First-principles data

- reaction Cu(cod)* → Cu(cyclo[CH2CH2CHCHCH2CHCHCH])* + H* on Al-terminated θ-CuAl2(001), cod: 1,5-cyclooctadiene: RPBE//rev-vdW-DF2 (remark: the barrier may be too low, as DFT didn't follow the whole path) activation barrier from the adsorbed reactant 1.15 eV